Calculated properties

According to r²SCAN+rVV10, Tl7TcP8O16F16 (C2/m) (remark: the magnetic order is undecided) has a net spin moment of 0.08 μ_B/atom.